We ran HSE06 hybrid DFT on NaI2O4F3 [C2/m] and found that its static dielectric constant is 15.6.
We ran r2SCAN meta-GGA on Nd2Ti2O7 [I4/mmm] and found that its static dielectric constant is 27.1. Experiment gives Nd2Ti2O7 (P21) a static permittivity of 36 (ceramic, microwave).
When BiTeCl [P63mc] is calculated with r²SCAN+D4, the static dielectric constant is 24.4.
When TiMoRu2As2 [R3m] is calculated with r2SCAN meta-GGA, the static dielectric constant is 41.5.